Computed values

amorphous Si₂N₂O surface bearing 1.7 NH₂ groups, 3.4 OH groups and 3.4 NH groups per square nanometer, etch step (*O)2Si(OH)2 + H2O(g) → (*O)Si(OH)3 + *OH (H2O breaking the Si-O back bond, with a neighbouring group of the surface as the proton's relay; once the site has reacted with 1 H2O), Si center with Si-O distances of 1.60, 1.63, 1.63 and 1.63 Å before reaction, 1.63 Å bond cleaved, 1.18 nm² simulation cell by r2SCAN+rVV10 (remark: its edge-sharing tetrahedra may be unusually reactive; one patch of a glass that a learned potential made; one site of one small amorphous model; the surface is metastable, as it has a lower form) => equilibrium length of the product's new Si-O bond 1.60 Å, equilibrium length of the product's new N-H bond 1.01 Å, equilibrium length of the product's new O-H bond 0.97 Å
(101) surface of α-cristobalite SiO₂ with 4.9 Q³ silanols per nm², reaction O-SiH3* + tBuOH → O-SiH2(OtBu)* + H2 (co-reactant's ligand exchange; following O-H* + SiH3(NiPr2) → O-SiH3* + HNiPr2; the grafted Si is bonded to one O of the surface), simulation cell of area 1.63 nm² by r2SCAN+rVV10 => equilibrium length of the product's newly created Si-O bond 1.64 Å, equilibrium length of the product's newly created H-O bond 0.99 Å